BaSrGa2Al2 (P4mm), neutral Ga vacancy (site 1 of 2), 24-atom cell
functional: DFT (PBEsol)
D(E) averaged from about 0.4 eV below to about 0.4 eV above E$_F$: 0.488 states/eV per atom

Mg3Ni4P4 (C2/m), Cu substituting for Ni, 1 in 12
functional: r2SCAN+rVV10
D(E) averaged from about 0.4 eV below to about 0.4 eV above E$_F$: 0.385 states/eV per atom

tetragonal PdSc$_2$Mg$_2$ (I4/mmm, no. 139)
functional: DFT (r2SCAN)
remark: doubtful: the average over energy may be far from the value at the Fermi level itself, and can even change the other way
D(E) averaged from about 0.4 eV below to about 0.4 eV above E$_F$: 0.677 states/eV per atom

rhombohedral CrMo$_7$ (R-3m, no. 166), W$_\text{Cr}$, 1-in-4 replacement
functional: HSE03
D(E) averaged from about 0.4 eV below to about 0.4 eV above E$_F$: 0.519 states/eV per atom

orthorhombic AgCa$_2$Si$_3$ (Fmmm, no. 69), Sn$_\text{Si}$ (site 2 of 2), 1-in-12 replacement
functional: optB86b-vdW
D(E) averaged from about 0.4 eV below to about 0.4 eV above E$_F$: 0.245 states/eV per atom

tetragonal Pt$_2$IrCr (P4/mmm, no. 123), neutral Ir$_\text{Cr}$, 32-atom simulation cell
functional: DFT (PBEsol)
D(E) averaged from about 0.4 eV below to about 0.4 eV above E$_F$: 1.111 states/eV per atom
spin polarisation of the electronic states near the Fermi level: 34.78 %
net spin magnetization integrated over the cell: 14.44 μB
largest on-site spin moment: 2.406 μB

triclinic Zr$_5$HfN$_5$ (P-1, no. 2)
functional: DFT (PBEsol)
D(E) averaged from about 0.4 eV below to about 0.4 eV above E$_F$: 0.375 states/eV per atom

rhombohedral TiTa$_4$C$_5$ (R-3m, no. 166), Si$_\text{C}$ (site 2 of 3), 1-in-20 replacement
functional: DFT (PBEsol)
D(E) averaged from about 0.4 eV below to about 0.4 eV above E$_F$: 0.307 states/eV per atom

BaZn2AlGe (I4mm), neutral Ge vacancy, 25-atom cell
functional: DFT (PBEsol)
D(E) averaged from about 0.4 eV below to about 0.4 eV above E$_F$: 0.367 states/eV per atom

tetragonal Ga$_2$Au$_2$Ba (I4/mmm, no. 139), Ag$_\text{Au}$, 1-in-10 replacement
functional: HSE12s
D(E) averaged from about 0.4 eV below to about 0.4 eV above E$_F$: 0.462 states/eV per atom

cubic CoAl$_7$Pd$_4$ (Fd-3m, no. 227), dopants far apart
functional: optB86b-vdW
D(E) averaged from about 0.4 eV below to about 0.4 eV above E$_F$: 0.558 states/eV per atom
spin polarisation of the electronic states near the Fermi level: -32.89 %
net spin magnetization integrated over the cell: 2.497 μB
largest on-site spin moment: 1.429 μB

rock-salt titanium carbide (Fm-3m, no. 225), Ce$_\text{Ti}$, 1-in-16 replacement
functional: hybrid DFT (HSE06)
D(E) averaged from about 0.4 eV below to about 0.4 eV above E$_F$: 0.114 states/eV per atom